DFT results

[r2SCAN+rVV10] Sn3IrS8 (space group C2/m): mean interband ε″ (800–2500 nm) = 4.1
[r²SCAN] VW₂B₄ (space group #71): mean interband ε″ (800–2500 nm) = 64
[r²SCAN] Mg₂Pd₅Au (space group #55): mean interband ε″ (800–2500 nm) = 25
[r²SCAN] VCoAl₅ (space group #123): mean interband ε″ (800–2500 nm) = 30
[r²SCAN] La₂Ir₂Ag (space group #71): mean interband ε″ (800–2500 nm) = 28
[r²SCAN] Nb₃Mn₂Ru (space group #123): mean interband ε″ (800–2500 nm) = 31
[r²SCAN] MgAg₈ (space group #139): mean interband ε″ (800–2500 nm) = 8.8
[r²SCAN] Pd₅TlTe (space group #123): mean interband ε″ (800–2500 nm) = 41
[r²SCAN] PdRhIrS₄ (space group #74): mean interband ε″ (800–2500 nm) = 13
[r²SCAN] RhPtGa₄ (space group #123): mean interband ε″ (800–2500 nm) = 23
[r²SCAN] Mg₂Pd₃Au₂ (space group #12): mean interband ε″ (800–2500 nm) = 26
[r²SCAN] TiPt₅Zn₂ (space group #139): mean interband ε″ (800–2500 nm) = 32